Simulation summary

formula; symmetry; theory; calculated least direct gap [eV]
Na2SBr6; R-3; HSE06; 2.86